Simulation summary

- NaLiMnBr2Cl2 (Pm): r²SCANh (remark: doubtful: it includes the strain energy of another functional's geometry) ΔE_mix vs. Pmm2 Li2MnBr2Cl2 and Pmm2 Na2MnBr2Cl2 -1.662 meV per atom
- Cu2Al2S3Te (C2), P atom occupying a S lattice site (P(S)) (site 1 of 2), site fraction 1/12: r²SCAN (remark: doubtful) net μ_spin per cell 0.333 μB, largest single-site spin moment (m_max) 0.068 μB
- TaNiGa intermetallic, (110)-oriented film, roughly 12 Å in thickness, outermost Ga sites occupied by Sn: HSE06 electronic density of states near the Fermi level (within about 0.2 eV) 0.522 states/eV per atom
- Mg4FeRh5 intermetallic (P4/mmm): MACE-MPA-0 (machine-learned potential) volume per atom 15 Å3/atom
- TaMo2ReSe8 (tantalum molybdenum rhenium selenide) (Pmm2): rVV10 formation energy -0.5 eV/atom
- Nb2W2Mo3 intermetallic (C2/m), (001) facet, 14.1 Å slab: PBEsol E_vac − E_F 3.9 eV
- Sr2Au2Al (C2/m), neutral Al-on-Au antisite (9-fold site), 30-atom cell: PBEsol electronic density of states near the Fermi level (within about 0.4 eV) 0.634 states/eV per atom
- chalcopyrite MgGeAs2: DD-r²SCANH calculated maximum gap around the Fermi energy 1.736 eV, calculated HOMO-LUMO energy gap ΔE_HL 1.736 eV
- Ca3ZnIn4N4 (calcium zinc indium nitride) (I4mm): GAM formation energy 0.1 eV/atom
- Zr3InC (zirconium indium carbide) (C2/m): PBEsol bulk modulus B 123 GPa
- rock-salt CrN(001) surface (Fm-3m), 18.2 Å slab: LDA (remark: not the ground state) magnetic moment 1.1 μ_B/atom
- Nb6RuAu (Pm-3), neutral Au-on-Ru antisite, 32-atom cell: BEEF-vdW electronic density of states near the Fermi level (within about 0.4 eV) 0.944 states/eV per atom
- Y2InP (yttrium indium phosphide) (R-3m), (11-20) facet, 7.7 Å slab: r²SCAN+SOC surface energy σ 1.2 J/m2
- AgCu2PS4 (Pmn21), Pb atom occupying an Ag lattice site (Pb(Ag)), site fraction 1/4: HSE06 calculated maximum gap around the Fermi energy 1.333 eV, calculated HOMO-LUMO energy gap ΔE_HL 0.000 eV
- Hf2Ru6B (hafnium ruthenium boride) (Fm-3m), Cl atom occupying a B lattice site (Cl(B)), site fraction 1/4: r²SCAN+D3(BJ)-ATM electronic density of states near the Fermi level (within about 0.4 eV) 0.884 states/eV per atom
- Y2Sb (yttrium antimonide) (I4/mmm), Bi atom occupying a Sb lattice site (Bi(Sb)), site fraction 1/10: LDA (remark: doubtful: it includes the strain energy of another functional's geometry) substitution energy 0.6 eV
- CsZn2BO3Cl2 (R32), neutral vacancy on the Cs sublattice (V(Cs)), 36-atom cell, μ_i = μ_i(pure element): PBEsol+D3 (remark: doubtful: it includes the strain energy of another functional's geometry) defect formation enthalpy ΔH_f 6.2 eV
- Zr3AlC2 MAX phase, O atom occupying a C lattice site (O(C)), site fraction 1/12: r²SCAN substitution energy -3.6 eV
- Ta2WS5Se (Cm), sheet, 2 layers: r²SCAN+D3(BJ) energy of cleavage 0.5 J/m2
- InGa5AlSb7 (Cm), neutral Sb vacancy (site 5 of 7), 42-atom cell: PBEsol (remark: doubtful: it relaxed to a cell whose proportions differ from the given one's by over 8%) calculated HOMO-LUMO energy gap ΔE_HL 0.000 eV
- Ca2Ni3ZnSi4 (calcium nickel zinc silicide) (P-4m2), neutral vacancy on the Si sublattice (V(Si)) (site 3 of 3), 30-atom cell, μ_i = μ_i(pure element): OFR2 (remark: doubtful: it includes the strain energy of another functional's geometry) defect formation enthalpy ΔH_f 2.0 eV
- Hg2B23P10As10Sb5 (C2), far configuration: SOGGA (remark: doubtful: it includes the strain energy of another functional's geometry) energy change ΔE on forming the pair from isolated defects -0.582 eV
- TiGeO4(110) surface (C2/m), 7.0 Å slab: PBEsol+U E_vac − E_CBM 4.4 eV
- Ba3Hf3AsP5 (Cm): PBEsol v_L (polycrystal) 4.459 km/s, shear sound speed (polycrystalline) 2.553 km/s, Debye characteristic temperature from elastic data 293.4 K